crystal & symmetry & case & method & remark & result \\
\hline
Cd$_3$BeS$_4$ & I$\bar{4}$2m, No. 121 & In$_{Cd}$, site 4d at 0 0.5 0.25 & r²SCAN with HSE06 band edges & further charges may be stable & unpaired-electron count n$_{unp}$ at a net charge of +1 0.00; unpaired-electron count n$_{unp}$ at a net charge of 0 1 \\
Li2CN2 & I4/mmm & Ca on Li's site & r²SCAN with HSE06 band edges & - & unpaired-electron count n$_{unp}$ at a net charge of +1 0.00; unpaired-electron count n$_{unp}$ at a net charge of 0 1; unpaired-electron count n$_{unp}$ at a net charge of -1 0.00 \\